Calculated properties

Task: estimate the r²SCAN+rVV10 shifted to the HSE06 gap result for CsGeICl2 (Cm).
Answer: refractive index at 589 nm (along a) 2.07, refractive index at 589 nm (along b) 2.11 and refractive index at 589 nm (along c) 3.85

Task: estimate the r²SCAN shifted to the HSE06 gap result for Li3NpO4 (I4/mmm).
Answer: refractive index at 589 nm (across c) 1.94 and refractive index at 589 nm (along c) 2.07

Q: What does r²SCAN+U shifted to the HSE06 gap give for Fe2OF3 (#31)?
A: The refractive index at 589 nm (along a) is 2.03, the refractive index at 589 nm (along b) is 1.76 and the refractive index at 589 nm (along c) is 1.77.

Task: estimate the r²SCAN shifted to the HSE06 gap result for AgPtPS2 (#36).
Answer: refractive index at 589 nm (along a) 3.79, refractive index at 589 nm (along b) 4.32 and refractive index at 589 nm (along c) 3.60

Task: estimate the r²SCAN+rVV10 shifted to the HSE06 gap result for AgUCl6 (#12).
Answer: refractive index at 589 nm (along b) 2.02, refractive index at 589 nm (at 30° from c) 2.23 and refractive index at 589 nm (at 50° from a) 2.29

Q: What does r²SCAN+U shifted to the HSE06 gap give for BaMgVF7 (P21/c)?
A: The refractive index at 589 nm (at 25° from a) is 1.50, the refractive index at 589 nm (along b) is 1.53 and the refractive index at 589 nm (at 28° from c) is 1.54.

Q: What does r²SCAN+rVV10 shifted to the HSE06 gap give for Rb3Ca2US6 (#12)?
A: The refractive index at 589 nm (perpendicular to the ab plane) is 2.08, the refractive index at 589 nm (along b) is 2.15 and the refractive index at 589 nm (along a) is 2.15.

Task: estimate the r²SCAN shifted to the HSE06 gap result for AgPtAuF6 (#163).
Answer: refractive index at 589 nm (across c) 2.18 and refractive index at 589 nm (along c) 2.03

Q: What does r²SCAN shifted to the HSE06 gap give for LaMgB3O7 (#67)?
A: The refractive index at 589 nm (along a) is 1.83, the refractive index at 589 nm (along b) is 1.79 and the refractive index at 589 nm (along c) is 1.80.

Q: What does r²SCAN+U shifted to the HSE06 gap give for PbNiPdO4 (#74)?
A: The refractive index at 589 nm (along a) is 3.83, the refractive index at 589 nm (along b) is 2.47 and the refractive index at 589 nm (along c) is 2.89.

Q: What does r²SCAN+rVV10 shifted to the HSE06 gap give for Rb2PtBrCl3 (#38)?
A: The refractive index at 589 nm (along a) is 1.65, the refractive index at 589 nm (along b) is 1.81 and the refractive index at 589 nm (along c) is 1.85.

Task: estimate the r²SCAN+rVV10 shifted to the HSE06 gap result for Na2MnSnS4 (C2).
Answer: refractive index at 589 nm (along b) 2.29, refractive index at 589 nm (along a) 2.33 and refractive index at 589 nm (perpendicular to the ab plane) 2.44

Q: What does r²SCAN shifted to the HSE06 gap give for sodium heptafluoroniobate(V) (Na2NbF7) (#15)?
A: The refractive index at 589 nm (at 25° from c) is 1.51, the refractive index at 589 nm (along b) is 1.52 and the refractive index at 589 nm (at 61° from a) is 1.53.

Task: estimate the r²SCAN+rVV10 shifted to the HSE06 gap result for FrNa5As2 (#71).
Answer: refractive index at 589 nm (along a) 3.20, refractive index at 589 nm (along b) 2.63 and refractive index at 589 nm (along c) 3.34

Task: estimate the r²SCAN+rVV10 shifted to the HSE06 gap result for Rb5Se3 (#87).
Answer: refractive index at 589 nm (across c) 1.97 and refractive index at 589 nm (along c) 2.09

Task: estimate the r²SCAN shifted to the HSE06 gap result for ScInS2 (P63/mmc).
Answer: refractive index at 589 nm (across c) 3.36 and refractive index at 589 nm (along c) 3.43

Task: estimate the r²SCAN shifted to the HSE06 gap result for AgCuIn2S4 (#121).
Answer: refractive index at 589 nm (across c) 2.63 and refractive index at 589 nm (along c) 2.82

Task: estimate the r²SCAN+rVV10 shifted to the HSE06 gap result for Cs3Ca2PaSe6 (#12).
Answer: refractive index at 589 nm (perpendicular to the ab plane) 2.27, refractive index at 589 nm (along a) 2.32 and refractive index at 589 nm (along b) 2.32

Task: estimate the r²SCAN shifted to the HSE06 gap result for KYCu2O4 (P4/mmm).
Answer: refractive index at 589 nm (across c) 2.87 and refractive index at 589 nm (along c) 1.90

Task: estimate the r²SCAN+U shifted to the HSE06 gap result for Lu2Co(SO4)2(TeO3)2 (#2).
Answer: refractive index at 589 nm (at 27° from c) 1.76, refractive index at 589 nm (at 46° from a) 1.85 and refractive index at 589 nm (at 44° from a) 1.86

Task: estimate the r²SCAN shifted to the HSE06 gap result for Rb2Li14Sn3O14 (#71).
Answer: refractive index at 589 nm (along a) 1.75, refractive index at 589 nm (along b) 1.75 and refractive index at 589 nm (along c) 1.76

Task: estimate the r²SCAN+rVV10 shifted to the HSE06 gap result for C13H14N4S (#7).
Answer: refractive index at 589 nm (nearly perpendicular to the ab plane) 1.79, refractive index at 589 nm (along b) 1.79 and refractive index at 589 nm (at 3° from a) 1.93

Task: estimate the r²SCAN+U shifted to the HSE06 gap result for Na2Mn2PdO6 (#12).
Answer: refractive index at 589 nm (at 5° from c) 2.05, refractive index at 589 nm (nearly perpendicular to the bc plane) 2.37 and refractive index at 589 nm (along b) 2.51

Q: What does r²SCAN+rVV10 shifted to the HSE06 gap give for BiSbSeBr (#166)?
A: The refractive index at 589 nm (across c) is 3.76 and the refractive index at 589 nm (along c) is 3.11.